DFT results

gaseous WF5(NH2)⁺, doublet, cation of: amidopentafluorotungsten / ωB97X-D3(BJ) / smallest tungsten–fluorine internuclear separation (central atom to ligand) 1.789 Å / longest center-to-ligand W–F distance 1.814 Å / r(W-N) 2.221 Å / min ∠F-W-F 89 degrees / widest F–W–F angle 164 degrees / F-W-N bond angle (min.) 81 degrees
gaseous WF6(SMe2) / PBE0-D3(BJ) / closest W-F separation between the central atom and its ligands 1.850 Å / max. W-F bond length (central atom to ligand) 1.867 Å / W-S bond length (central atom to ligand) 2.719 Å / IAO net atomic charge on the central tungsten atom 2.38 e / net Bader charge on the W center 3.43 e
gaseous WF6⁻, doublet, anion of: tungsten hexafluoride / ωB97X-D3(BJ) / smallest tungsten–fluorine internuclear separation (central atom to ligand) 1.898 Å / longest center-to-ligand W–F distance 1.918 Å / min ∠F-W-F 87 degrees / widest F–W–F angle 180 degrees
gaseous WF3(NH2)⁺, doublet, cation of: amidotrifluorotungsten / ωB97X-D3(BJ) / smallest tungsten–fluorine internuclear separation (central atom to ligand) 1.811 Å / longest center-to-ligand W–F distance 1.817 Å / r(W-N) 1.857 Å / min ∠F-W-F 110 degrees / widest F–W–F angle 124 degrees / F-W-N bond angle (min.) 101 degrees
gaseous WF5(SH)⁻, doublet, anion of: pentafluoro(sulfanyl)tungsten / ωB97X-D3(BJ) / smallest tungsten–fluorine internuclear separation (central atom to ligand) 1.868 Å / longest center-to-ligand W–F distance 1.938 Å / r(W-S) 2.384 Å / min ∠F-W-F 87 degrees / widest F–W–F angle 180 degrees / F-W-S bond angle (min.) 90 degrees
gaseous WF3(OH)⁻, doublet, anion of: trifluoro(hydroxo)tungsten / ωB97X-D3(BJ) / smallest tungsten–fluorine internuclear separation (central atom to ligand) 1.886 Å / longest center-to-ligand W–F distance 1.964 Å / r(W-O) 1.906 Å / min ∠F-W-F 90 degrees / widest F–W–F angle 179 degrees / F-W-O bond angle (min.) 86 degrees
gaseous WF6(SMe2)⁻, doublet, in loosely held pieces, anion of: (dimethyl sulfide)hexafluorotungsten / ωB97X-D3(BJ) / shortest tungsten–fluorine distance 1.870 Å / r(W-S) 5.188 Å
gaseous WF5(NEt2), name: (diethylamido)pentafluorotungsten / ωB97X-D3(BJ) / smallest tungsten–fluorine internuclear separation (central atom to ligand) 1.857 Å / longest center-to-ligand W–F distance 1.882 Å / r(W-N) 1.906 Å / min ∠F-W-F 88 degrees / widest F–W–F angle 178 degrees / F-W-N bond angle (min.) 91 degrees
gaseous WF3Cl, name: chlorotrifluorotungsten / ωB97X-D3(BJ) (remark: a ground state's spin is unsure) / smallest tungsten–fluorine internuclear separation (central atom to ligand) 1.831 Å / longest center-to-ligand W–F distance 1.843 Å / r(W-Cl) 2.231 Å / Cl-W-F bond angle (min.) 94 degrees / widest angle at tungsten between W–Cl and W–F bonds 153 degrees / min ∠F-W-F 91 degrees
gaseous WF5(NEtMe), name: (ethylmethylamido)pentafluorotungsten / ωB97X-D3(BJ) / smallest tungsten–fluorine internuclear separation (central atom to ligand) 1.859 Å / longest center-to-ligand W–F distance 1.880 Å / r(W-N) 1.908 Å / min ∠F-W-F 88 degrees / widest F–W–F angle 178 degrees / F-W-N bond angle (min.) 91 degrees
gaseous WF5(NHMe), name: pentafluoro(methylamido)tungsten / ωB97X-D3(BJ) / smallest tungsten–fluorine internuclear separation (central atom to ligand) 1.842 Å / longest center-to-ligand W–F distance 1.873 Å / r(W-N) 1.922 Å / min ∠F-W-F 84 degrees / widest F–W–F angle 170 degrees / F-W-N bond angle (min.) 84 degrees
gaseous WF6(NH2Me) / PBE0-D3(BJ) / closest W-F separation between the central atom and its ligands 1.850 Å / max. W-F bond length (central atom to ligand) 1.870 Å / W-N bond length (central atom to ligand) 2.284 Å / IAO net atomic charge on the central tungsten atom 2.43 e / net Bader charge on the W center 3.48 e
gaseous WF6(PMe3)⁻, doublet, in loosely held pieces, anion of: hexafluoro(trimethylphosphine)tungsten / ωB97X-D3(BJ) / shortest tungsten–fluorine distance 1.894 Å / r(W-P) 5.151 Å